RPBE//rev-vdW-DF2 gives Al(C2H5)Cl2* → AlCl2* + C2H5* on Al-terminated RuAl(100) (remark: this method puts whole depositions too far uphill) a reaction energy (each species adsorbed separately) of 0.55 eV. RPBE//rev-vdW-DF2 gives the reaction Ir(EtCp)* + H* → Ir* + EtCpH* on Si-terminated IrSi(011) (axes b < a < c) (EtCpH: 1-ethylcyclopentadiene) (remark: this method puts whole depositions too far uphill) a reaction energy (each species adsorbed separately) of 1.53 eV. RPBE//rev-vdW-DF2 gives *CH3CHOH → *CH3CHO + *H over W(110) (remark: not checked against measurements) a reaction energy (each species adsorbed separately) of -1.21 eV. RPBE//rev-vdW-DF2 gives CNH2* → CNH* + H* on the Si/Ti-terminated C54-TiSi2(131) surface (lattice parameters a < b < c) (remark: not checked against measurements) a reaction energy (each species adsorbed separately) of 0.33 eV. optB88-vdW//rev-vdW-DF2 predicts that the reaction cyclo[CCH2CH2CHCHCH2CH2CH]* + O* → cyclo[CCH2CH2CHCCH2CH2CH]* + OH* on Ir(111) (remark: not checked against measurements) has a reaction energy (each species adsorbed separately) of -0.12 eV. RPBE//rev-vdW-DF2 predicts that the reaction MoOCl4* + H* → MoOCl3* + HCl* on Si-terminated Mo3Si(110) (remark: this method puts whole depositions too far uphill) has a reaction energy (each species adsorbed separately) of 0.53 eV. rev-vdW-DF2 predicts that surface decomposition of SiH2F2* to SiH2F* + F* on the Si termination of NbSi2(10-12) (remark: not checked against measurements) has a reaction energy (each species adsorbed separately) of 0.07 eV. RPBE//rev-vdW-DF2 gives breakdown of CH3C(CH)O already adsorbed on ruthenium (0001) into CH3CO* and CH* (remark: not checked against measurements) a reaction energy (each species adsorbed separately) of -0.16 eV.